Computed values

potassium trifluoroargentate(II) (KAgF$_3$) (Pnma, #62), (001)-oriented surface, t$_{film}$ = 12.0 Å | DFT (PBEsol) | density of states within about 0.2 eV of the Fermi level: 0.235 states/eV per atom
L12 TaRh$_3$, (111)-oriented surface, t$_{film}$ = 6.7 Å | HSE06 hybrid DFT | density of states within about 0.2 eV of the Fermi level: 0.699 states/eV per atom